DFT results

* Te$_{7}$O$_{6}$F$_{30}$ [R$\bar{3}$], point defect Sn$_{Te}$: the study of a defect (r²SCAN+rVV10, against HSE06's band edges, with one trapped carrier's self-interaction removed) formation energy of the defect with the Fermi level at mid-gap, under growth conditions that favour it 3.05 eV